Calculated properties

WC (P-6m2), dissolved Y, rich limits set by the pure elements or spontaneous vacancies, ignoring other compounds | RPBE on r²SCAN geometries (remark: the same calculation in r2SCAN missed its lab check; may not be converged with the cell's size; this route is in doubt) | equilibrium activation energy of diffusion by W vacancies, from its most stable site (W-rich): 8.83 eV | equilibrium activation energy of diffusion by W vacancies, from its most stable site (C-rich): 8.42 eV